First-principles data

| Formula | Symmetry | System | Functional | Remark | Isotropic ¹⁷O hyperfine coupling a [MHz] | Axial ¹⁷O hyperfine coupling b (A∥ = a + 2b) [MHz] | Quadrupole coupling eQVzz/h of ¹⁷O [MHz] | Net spin on the atom (in its Voronoi cell) [electrons] |
|---|---|---|---|---|---|---|---|---|
| alpha-quartz silicon dioxide | No. 154 | sodium interstitial defect (Naᵢ), charge 0, spin 1/2, about C1 symmetry, nucleus: O with 2 Si at 1.60 to 1.76 Å and 1 Na at 2.42 Å, 1.76 Å from the atom with the most spin | PBEsol on HSE06 geometries | this charge is never the stable one | -123 | -17.0 | -3.83 | 0.128 |